1. amorphous InGaZnO<sub>4</sub> (a-InGaZnO<sub>4</sub>), O atom (bonded to 2 In and 1 Ga; 3.97 Å from the defect) at interstitial H (charge -1; as H on metal; nearest metals Zn at 1.7 Å, In at 1.8 Å, Zn at 2.8 Å, In at 2.8 Å and Ga at 2.9 Å): LAK on r2SCAN geometries (remark: such values missed their lab check; a learned potential made the glass; usually not the lowest form at this charge) C_Q(¹⁷O) 5.40 MHz